RPBE//rev-vdW-DF2 gives the reaction CH3CH(CH3)OH* → CH3CH(CH3)O* + H* on Ir(111) precovered with 2.5 Me-amd per nm² (1.61 nm² cell, Me-amd: N,N'-dimethylacetamidinate) (remark: it binds differently on the clean surface; the clean surface's cell may differ in width) a transition-state destabilisation relative to the clean surface, both energies referenced to the gas (positive = less stable) of 0.50 eV. rev-vdW-DF2 predicts that the dissociation of adsorbed SiH(CH₃)₃ into adsorbed Si(CH₃)₃ and H on F-precovered Ru(0001) (11.8 F atoms per nm²) (surface cell area 1.02 nm²) (remark: this method missed its lab check on clean surfaces' barriers; the barrier may be too high, as the path starts above the reactants' lowest state; the clean surface's value is doubtful) has a transition-state destabilisation relative to the clean surface, both energies referenced to the gas (positive = less stable) of 0.48 eV.